r2SCAN run on Al5 Ba2 Zn3 (space group #72) (remark: metallic, and in good metals electrons carry most of the heat) finished: bulk modulus divided by modulus of rigidity = 1.43, longitudinal speed of sound = 4.85 km s⁻¹, speed of sound (transverse waves) = 2.92 km s⁻¹, average sound velocity = 3.23 km s⁻¹, ΘD = 340 K, minimum lattice thermal conductivity κ_min = 0.74 W/m·K
r²SCAN+rVV10 run on Bi4 Ca3 Rh2 (space group #12) (remark: metallic, and in good metals electrons carry most of the heat) finished: bulk modulus divided by modulus of rigidity = 3.26, longitudinal speed of sound = 3.03 km s⁻¹, speed of sound (transverse waves) = 1.41 km s⁻¹, average sound velocity = 1.59 km s⁻¹, ΘD = 159 K, minimum lattice thermal conductivity κ_min = 0.37 W/m·K
r²SCAN+U run on O24 P6 Ti3 V2 W1 (space group #146) finished: bulk modulus divided by modulus of rigidity = 2.27, longitudinal speed of sound = 7.60 km s⁻¹, speed of sound (transverse waves) = 4.00 km s⁻¹, average sound velocity = 4.48 km s⁻¹, ΘD = 575 K, minimum lattice thermal conductivity κ_min = 1.6 W/m·K
r2SCAN run on Mn2CoPt (space group P4/mmm) (remark: metallic, and in good metals electrons carry most of the heat) finished: bulk modulus divided by modulus of rigidity = 1.99, longitudinal speed of sound = 5.24 km s⁻¹, speed of sound (transverse waves) = 2.87 km s⁻¹, average sound velocity = 3.21 km s⁻¹, ΘD = 403 K, minimum lattice thermal conductivity κ_min = 1.1 W/m·K
r2SCAN run on ordered inverse spinel magnesium orthostannate (space group #91) finished: bulk modulus divided by modulus of rigidity = 1.96, longitudinal speed of sound = 7.20 km s⁻¹, speed of sound (transverse waves) = 3.97 km s⁻¹, average sound velocity = 4.43 km s⁻¹, ΘD = 583 K, minimum lattice thermal conductivity κ_min = 1.7 W/m·K; vs lab value: Mg2SnO4 (spinel, Fd-3m): longitudinal speed of sound 6.83 km/s (polycrystal), transverse speed of sound 3.91 km/s (polycrystal)
r2SCAN run on As1 La1 Pd5 (space group #123) (remark: metallic, and in good metals electrons carry most of the heat) finished: bulk modulus divided by modulus of rigidity = 3.96, longitudinal speed of sound = 4.17 km s⁻¹, speed of sound (transverse waves) = 1.81 km s⁻¹, average sound velocity = 2.05 km s⁻¹, ΘD = 233 K, minimum lattice thermal conductivity κ_min = 0.64 W/m·K
r2SCAN run on Hf3Zr3ZnBi2 (space group P-62m) (remark: metallic, and in good metals electrons carry most of the heat) finished: bulk modulus divided by modulus of rigidity = 1.80, longitudinal speed of sound = 4.26 km s⁻¹, speed of sound (transverse waves) = 2.41 km s⁻¹, average sound velocity = 2.68 km s⁻¹, ΘD = 283 K, minimum lattice thermal conductivity κ_min = 0.64 W/m·K
r2SCAN run on Al4 Mn3 Si2 (space group #5) (remark: metallic, and in good metals electrons carry most of the heat) finished: bulk modulus divided by modulus of rigidity = 1.07, longitudinal speed of sound = 6.61 km s⁻¹, speed of sound (transverse waves) = 4.26 km s⁻¹, average sound velocity = 4.68 km s⁻¹, ΘD = 593 K, minimum lattice thermal conductivity κ_min = 1.5 W/m·K